Crystal, Space group, System, Method, Remark, Electron effective mass m* [m₀]
In2GaAlN4, Cm, +1.6% biaxial strain in the (001) plane, DFT-PBEsol, -, 0.10
Ba2LaSbO6, No. 148, [1-100]–[11-20] shear strain: +0.75%, DFT-PBEsol, doubtful, 0.62
B2SbAs, P-4m2, -, DFT-PBE, doubtful, 0.32
HfZr3O8, No. 38, -, vdW-DF-cx, -, 0.83